Computed values

compound & case & theory & remark & result \\
\hline
Si(100) 2×1 with both atoms of every dimer bearing one H & etch step (*Si)2(*SiH)SiH + H2O(g) → (*Si)(*SiH)SiH(OH) + *SiH (H2O breaking the Si-Si back bond), 1.18 nm² supercell & transition-state theory on ωB97M-V//r²SCAN+rVV10 & r2SCAN+rVV10 missed its lab check on barriers & log10 of the rate of crossing the barrier in s⁻¹ (from the gas at 1 Torr, per free site, 25 °C) -21.7; log10 of the rate of crossing the barrier in s⁻¹ (from the gas at 1 Torr, per free site, 250 °C) -11.4; log10 of the rate of crossing the barrier in s⁻¹ (from the gas at 1 Torr, per free site, 600 °C) -5.8; log10 of the rate constant of crossing the barrier in s⁻¹ (from the adsorbed state, 25 °C) -16.4; log10 of the rate constant of crossing the barrier in s⁻¹ (from the adsorbed state, 250 °C) -4.7 \\
amorphous SiO2 with 4.1 Si-CH3 per nm² & etch step (*O)3Si(CH3) + H2O(g) → (*O)3Si(OH) + CH4(g) (H2O replacing CH3), at the Si that starts bonded to O at 1.61, O at 1.64, O at 1.66 and C at 1.84 Å, whose 1.84 Å bond breaks, 1.45 nm² cell & transition-state theory on HSE06-D3(BJ)//r²SCAN+rVV10 & r2SCAN+rVV10 missed its lab check on barriers; may include the release of crowding strain; one patch of a glass that a learned potential made; one site of one small amorphous model & log10 of the rate of crossing the barrier in s⁻¹ (from the gas at 1 Torr, per free site, 25 °C) -29.2; log10 of the rate of crossing the barrier in s⁻¹ (from the gas at 1 Torr, per free site, 250 °C) -15.8; log10 of the rate of crossing the barrier in s⁻¹ (from the gas at 1 Torr, per free site, 600 °C) -8.5; log10 of the rate constant of crossing the barrier in s⁻¹ (from the adsorbed state, 25 °C) -25.3; log10 of the rate constant of crossing the barrier in s⁻¹ (from the adsorbed state, 250 °C) -9.7; log10 of the rate constant of crossing the barrier in s⁻¹ (from the adsorbed state, 600 °C) -1.5 \\